First-principles data

With DFT-r2SCAN, we obtain for Mg substituting for Cr in rock-salt CrN (Fm-3m) (1 in 16) (remark: not the ground state) a density of states within about 0.4 eV of the Fermi energy of 0.485 states/eV per atom, a spin polarisation in the vicinity of the Fermi level of 87.72 % and a largest on-site spin moment of 2.856 Bohr magnetons.
With HSE12s, we obtain for the neutral point defect Mg(Pt) (next to 5 Mg and 4 Zr) in orthorhombic Mg₃ZrPt₂ (Pmc2₁, no. 26) (24-atom simulation cell) a density of states within about 0.4 eV of the Fermi energy of 0.438 states/eV per atom.
Calculations on orthorhombic VCoGe (Pnma, no. 62) with DFT-PBEsol yield a density of states within about 0.4 eV of the Fermi energy of 0.909 states/eV per atom.
Calculations on a neutral W vacancy (site 3 of 4) in W5Mo7 (P2/m) (24-atom cell) with DFT-r2SCAN yield a density of states within about 0.4 eV of the Fermi energy of 0.531 states/eV per atom.
Calculations on the point defect Fe(W) in rhombohedral ZnWF₆ (R3̄, no. 148) (1 of 4 replaced) with DFT-PBEsol yield a density of states within about 0.4 eV of the Fermi energy of 0.480 states/eV per atom, a spin polarisation in the vicinity of the Fermi level of 48.14 %, a net spin magnetisation per cell of 9.357 Bohr magnetons and a largest on-site spin moment of 3.921 Bohr magnetons.
Calculations on the point defect N(S) (6-fold site) in orthorhombic CsUCuS₃ (Cmcm, no. 63) (1 of 18 replaced) with optB88-vdW yield a density of states within about 0.4 eV of the Fermi energy of 0.757 states/eV per atom, a spin polarisation in the vicinity of the Fermi level of 95.01 %, a net spin magnetisation per cell of 11 Bohr magnetons and a largest on-site spin moment of 2.003 Bohr magnetons.
Calculations on Nb2Pt3S6Se4 (P3m1) with vdW-DF3-opt2 yield a density of states within about 0.4 eV of the Fermi energy of 0.344 states/eV per atom.
With AM05, we obtain for tetragonal Fe₂CoNi₄ (I4/mmm, no. 139) a density of states within about 0.4 eV of the Fermi energy of 1.385 states/eV per atom, a spin polarisation in the vicinity of the Fermi level of -35.01 % and a largest on-site spin moment of 2.380 Bohr magnetons.